According to HSE, interstitial H near the interface of SiO2 on the polar faces of 4H-SiC (7.0 Å into the 4H-SiC from interface 2, the C face, (000-1), of 4H-SiC against SiO2, bonded to 1 C + 1 Si at charge +1, bonded to 4 Si at charge -1) (remark: one site in one model; this method missed its lab check) has a thermodynamic charge-state transition energy (+1/-1) measured from the valence band top of 4H-SiC of 1.79 eV, an EC − ε(+1/-1) of 4H-SiC of 1.34 eV, a (+1/-1) charge transition level above the VBM of amorphous SiO2 of 4.26 eV and an Ec − E(+1/-1), amorphous SiO2 of 3.22 eV.